Simulation summary

When a sheet of ThNAt (P4/nmm) (2 layers) is calculated with optB86b-vdW, the E_vac − E_CBM is 3.13 eV.

We ran rVV10 on a free-standing 2D crystal of ScSiSe3 (R-3) (2-layer) and found that its E_vac − E_CBM is 5.02 eV.

We ran MS2 on the (101) facet of InTe (indium(II) telluride) (I4/mcm) (film thickness 5.4 Å) and found that its E_vac − E_CBM is 4.08 eV.

We ran DFT (PBEsol) on the (010) facet of Ca2MnO4 (dicalcium manganate) (Pbam) (film thickness 13.9 Å) and found that its E_vac − E_CBM is 2.92 eV.

When the (010) facet of YSeO3F (P21/m) (film thickness 7.0 Å) is calculated with DFT (PBEsol), the E_vac − E_CBM is 2.59 eV.

When Sn incorporated on the Pb sublattice (Sn_{Pb}) in a sheet of PbI2 (plumbous iodide) (1 out of 12) is calculated with HISS, the E_vac − E_CBM is 3.82 eV.

We ran hybrid DFT (HSE06) on the (110) facet of M-type gadolinium orthotantalate (film thickness 9.6 Å) and found that its E_vac − E_CBM is 1.09 eV.

When a free-standing 2D crystal of AlGaSeS (P3m1) (4-layer) is calculated with PBEsol+D3 (remark: doubtful), the E_vac − E_CBM is 3.60 eV.

When a free-standing 2D crystal of In2Te5 (diindium pentatelluride) (C2/m) (3-layer) is calculated with r2SCAN+D3(BJ), the E_vac − E_CBM is 4.06 eV.

When the (11-20) facet of NaCsPH (P3m1) (film thickness 5.1 Å) is calculated with HISS, the E_vac − E_CBM is 1.21 eV.

When a thin (11-20)-oriented layer of AlSrSiH (thickness ≈ 8 Å, Br substituted for the outermost H) is calculated with rev-vdW-DF2, the E_vac − E_CBM is 3.85 eV.

We ran DFT (r2SCAN) on the (010) surface of MnBiS2Cl (Pnma) (3.8 Å film) (remark: not the ground state) and found that its E_vac − E_CBM is 4.09 eV.

When a neutral Se antisite on the S site (Se_{S}) (site 2 of 2) in a sheet of In8TeS2Se5 (calculated in a cell of 32 atoms) is calculated with DFT (PBEsol) (remark: doubtful), the E_vac − E_CBM is 4.25 eV.

When the (11-20) surface of SnGe3 (R3m) (8.3 Å film, hydrogen-capped) is calculated with optB86b-vdW, the E_vac − E_CBM is 3.83 eV.

When the (100) facet of Zn4CdS4Se (I-4m2) (film thickness 5.8 Å) is calculated with HISS, the E_vac − E_CBM is 3.31 eV.

We ran PBE0@PBE on the (100) facet of t-hafnium(IV) oxide (film thickness 5.3 Å) and found that its E_vac − E_CBM is 1.28 eV. In experiments on HfO2 (phase not stated), the electron affinity is 2.5 eV.

We ran DFT (r2SCAN) on the (010) facet of OsCsNO3 (Pnma) (film thickness 7.3 Å) and found that its E_vac − E_CBM is 3.84 eV.

We ran optPBE-vdW on the (100) facet of AgSbS2 (silver antimony disulfide) (Pnma) (film thickness 12.4 Å) and found that its E_vac − E_CBM is 5.03 eV.

We ran r2SCAN+D4 on the (10-10) facet of wurtzite boron monophosphide (film thickness 16.5 Å) and found that its E_vac − E_CBM is 4.42 eV.

We ran BEEF-vdW on the (11-20) surface of CaMg5P4 (P-3m1) (8.4 Å film) and found that its E_vac − E_CBM is 3.39 eV.

We ran DFT (r2SCAN) on the (010) facet of monoclinic fergusonite lutetium orthoniobate (film thickness 10.8 Å) and found that its E_vac − E_CBM is 3.64 eV.

We ran r2SCAN+rVV10 on a free-standing 2D crystal of P2WO8 and found that its E_vac − E_CBM is 8.08 eV.

We ran DFT-LDA on the (11-20) surface of BaSiF6 (R-3m) (3.6 Å film) and found that its E_vac − E_CBM is 1.69 eV.

When the (10-11) facet of Ti2Se3 (R-3c) (film thickness 7.8 Å) is calculated with DFT (r2SCAN), the E_vac − E_CBM is 4.63 eV.

We ran DFT (PBEsol) on a thin (110)-oriented layer of In2PSb (thickness ≈ 9 Å, As substituted for the outermost P) and found that its E_vac − E_CBM is 3.86 eV.

We ran GAM on the (010) facet of ZnWO4 (zinc tungsten oxide) (P21/c) (film thickness 4.7 Å) and found that its E_vac − E_CBM is 3.95 eV.

We ran HISS+SOC on the (010) facet of Cd2Cs2OSe2 (C2/m) (film thickness 6.5 Å) and found that its E_vac − E_CBM is 2.27 eV.

When the (11-20) facet of Zn2Hg2CdS5 (R3m) (film thickness 4.0 Å) is calculated with hybrid DFT (HSE06), the E_vac − E_CBM is 3.57 eV.

We ran DFT (r2SCAN) on a free-standing 2D crystal of Mo2WS5Te (Cm) (2-layer) (remark: doubtful) and found that its E_vac − E_CBM is 3.71 eV.

When a free-standing 2D crystal of NbPo2H (R3m) (2-layer) is calculated with HISS, the E_vac − E_CBM is 3.28 eV.

When the (010) surface of MgAgInSe3 (Cm) (6.4 Å film) is calculated with HSE12s, the E_vac − E_CBM is 3.93 eV.

We ran HISS on the (10-11) surface of Li2ZrF6 (P-31m) (9.5 Å film) and found that its E_vac − E_CBM is 2.57 eV.